Calculated properties

(110)-oriented double perovskite IrCaBa2O6 surface by r2SCAN meta-GGA -> surface energy per unit area 1.14 J/m2